Simulation summary

- bare Mo(110) surface, Si atom (in C8H21N2Si; bonded to H and 2 N, and to 4 Mo of the surface) of reacted SiH2(NHtBu)2 (split into C8H21N2Si (on Mo) and H (on Mo)), adsorbed at a surface density of 0.65 × 10¹⁴ per cm²: r2SCAN+rVV10 (remark: other products may be lower) Si-H bond distance 1.67 Å, length of the shortest silicon–nitrogen bond 1.80 Å, length of the longest silicon–nitrogen bond 1.81 Å, distance from Si to the nearest surface Mo atom 2.46 Å, length of the longest bond from silicon to surface molybdenum 2.86 Å, perpendicular height above the outermost heavy atom of the adsorbate-free substrate 1.9 Å
- bare (101) surface of anatase TiO2, Si atom (in Cl2HSi; bonded to H and 2 Cl, and to O of the surface) of reacted SiHCl3 (split into Cl2HSi (on O and Ti) and Cl (on Ti)), adsorbed at a surface density of 0.86 × 10¹⁴ per cm²: r2SCAN+rVV10 (remark: other products may be lower) Si-H bond distance 1.46 Å, Si-Cl bond distance 2.08 Å, distance from adsorbate Si to the bonded surface O atom 1.61 Å, perpendicular height above the outermost heavy atom of the adsorbate-free substrate 1.6 Å
- pristine GaN(10-10), Si atom (in H7NSi3; bonded to 3 H and N) of reacted trisilylamine (split into H7NSi3 (on N) and 2 × H (on Ga)), adsorbed at a surface density of 1.01 × 10¹⁴ per cm²: r2SCAN+rVV10 (remark: other products may be lower) Si-H bond distance 1.48 Å, Si-N bond distance 1.76 Å, perpendicular height above the outermost heavy atom of the adsorbate-free substrate 4.1 Å
- bare W(110), Si atom (bonded to H, and to 3 W of the surface) of intact adsorbed Si2H6, coverage 0.88 per nm²: r2SCAN+rVV10 (remark: partly dissociated, with a bond stretched by over 18%; at best metastable, as a reacted form is lower) Si-H bond distance 1.48 Å, distance from Si to the nearest surface W atom 2.47 Å, length of the longest bond from silicon to surface tungsten 2.59 Å, perpendicular height above the outermost heavy atom of the adsorbate-free substrate 1.9 Å
- amorphous SiO2 after drying, with 1.4 free OH/nm² and exposed, strained Si centers, surface Si atom (bonded to H and 3 O; 1.4 Å below the adsorbate-free surface's top heavy atom) beside reacted SiH3(NMe2) (split into C2H8NSi (on O) and H (on Si)), adsorbed at a surface density of 0.69 × 10¹⁴ per cm²: r2SCAN+rVV10 (remark: one small patch, and a learned potential made the glass; the surface is metastable, as it has a lower form; other products may be lower) Si-H bond distance 1.47 Å, length of the shortest silicon–oxygen bond 1.62 Å, length of the longest silicon–oxygen bond 1.64 Å